Formula  Space group  Functional  Result
CuNOF4  P2_1/m, #11  r2SCAN+rVV10  density 3.41 g/cm³; energy above competing phases -34 meV/atom; cohesive energy 3.41 eV/atom
HfSc2B4O  R-3m, #166  DFT (r2SCAN)  magnetic moment 0.00 μB/atom